A surface Ru atom (bonded to 6 Al and 4 Ru, and to Br of the adsorbate; 0.1 Å above the adsorbate-free surface's top heavy atom; one of 4 alike) beside intact adsorbed TiBr4 on bare RuAl(110) (coverage 1.00 per nm²) was studied in RPBE ΔSCF on r2SCAN+rVV10 geometries (remark: its lab check passed, but had no case like this; partly dissociated, with a bond stretched by over 18%; at best metastable, as a reacted form is lower), where its core-level Ru 3d5/2 binding-energy shift (relative to the substrate's own line) equals -0.04 eV.